Simulation summary

Within DFT-r2SCAN, LaIrGa (space group Pnma) is found to have an incompressibility of 110 GPa. K2PuO4 (space group I4/mmm) was studied in r2SCAN+U, where its E_hull equals 0.0 meV atom⁻¹ and its mass per unit volume equals 5.27 g/cm3. MgRhSn (space group P4/nmm) was studied in DFT-r2SCAN, where its Fermi-level density of states equals 0.56 per eV per atom. Within DFT-r2SCAN, Rb₂RuO₄ (space group Pnma) (remark: elastically unstable) is found to have a stiffness matrix element C11 of 55.7 GPa, a stiffness matrix element C12 of 14.6 GPa, a stiffness matrix element C13 of 16.0 GPa, a stiffness matrix element C22 of 34.8 GPa, a stiffness matrix element C23 of 16.0 GPa and a stiffness matrix element C33 of 40.2 GPa.